Al4PAs3 [Pm]
functional: DFT (PBEsol)
V/N: 22.3 Å3/atom

ordered WSe₁.₅Te₀.₅ [#156]
functional: HSE06 hybrid DFT
calculated electronic band gap: 1.18 eV

CuGaSiO4 [Cc], +1% biaxial strain in the (001) plane, other dimensions held
functional: r2SCAN meta-GGA
mean nearest-neighbour (NN) spacing: 1.695 angstrom
minimum first-shell distance around Si: 1.598 angstrom
distance from silicon to the furthest atom in its first coordination sphere: 1.695 angstrom

Ru₄Ir₃ [#156], -0.75% strain applied along the [112̄0] axis
functional: DFT (PBEsol)
average transverse strain: 0.182 %

ordered RuGe₀.₂₅Si₀.₇₅ [#146], +4.5% strain applied along the [0001] axis
functional: DFT (PBEsol)
unit-cell edge length a: 6.588 angstrom
c: 8.626 angstrom
volumetric mass density: 8.623 g cm⁻³
mean nearest-neighbour (NN) spacing: 2.397 angstrom
minimum first-shell distance around Ge: 2.492 angstrom
distance from germanium to the furthest atom in its first coordination sphere: 2.985 angstrom

HfWSiGe [#47]
functional: PET-OMAD-S (machine-learned potential)
remark: without LO-TO splitting
ω_max(Γ): 296 cm⁻¹

CaPdF4 [I4/mcm]
functional: DFT (PBE)
remark: doubtful
hole effective mass (harmonic mean over directions): 5.214 m0

Ga₆Se₅S [#8]
functional: PBE+D3(BJ)
average electron effective mass: 0.12 m0